Computed values

compound & symmetry & system & theory & formation energy [eV] \\
\hline
SrPd$_{2}$Ga$_{3}$ & P6/mmm & neutral $\mathrm{V_{Sr}}$ defect, relative to the pure elements, supercell of 36 atoms & DFT (r2SCAN) & 3.27 \\